crystal, space group, system, theory, remark, zirconium-91 principal hyperfine coupling (smallest in magnitude) [MHz], ⁹¹Zr principal hyperfine coupling constant of intermediate magnitude [MHz], largest-magnitude principal value of the ⁹¹Zr hyperfine tensor [MHz]
monoclinic ZrO2, P21/c, "Si on Zr's site next to a vacancy of O, charge -1, spin 1/2, on the O site with 3 Zr at a mean 2.09 Å, about C1 symmetry, nucleus: Zr with 6 O at 2.03 to 2.20 Å, 3.45 Å from the atom with the most spin", HSE06, the isotropic part is numerically unsure by about 3 MHz; the isotropic part lacks core polarization, -6.97, -9.33, -14.7
ordered Hf0.5Zr0.5O2, "Pc, no. 7", "pair made of W incorporated on the Hf sublattice and H in an interstitial position, polar orthorhombic phase, Hf and Zr in alternate (001) planes, charge -2, spin 1/2, about C1 symmetry, nucleus: Zr with 7 O at 2.05 to 2.22 Å, 3.44 Å from the atom with the most spin", HSE06, hardly checked against measurements for such a metal; the isotropic part is numerically unsure by about 3 MHz; the isotropic part lacks core polarization, -9.17, -10.2, -11.3